Computed values

| crystal | symmetry | case | functional | remark | result |
|---|---|---|---|---|---|
| titanium orthosilicate | I41md | -0.75% biaxial strain in the (100) plane | DFT (PBE) | - | lattice parameter c 5.703 Å; ρ 4.191 g/cc; average nearest-neighbor distance ⟨dNN⟩ 1.797 Å; smallest first-neighbour distance of oxygen 1.742 Å; longest O–neighbour distance in the first coordination sphere 1.974 Å; out-of-plane strain ε⊥ for the (100) orientation 0.355 % |
| MgGePBi | R3m | -1.6% uniaxial strain along [1-100] | DFT (PBE) | doubtful: the k-mesh, or the interpolation on it, may be too coarse | lattice parameter c 27.95 Å; strain averaged over the two transverse directions 0.200 % |